Calculated properties

ωB97M-V//ωB97X-D3(BJ) run on gas-phase dissociative electron attachment e⁻ + SiMe3(NMe2) → SiMe3 + NMe2⁻ (remark: not checked against measurements) finished: thermochemical onset at 0 K = 3.67 eV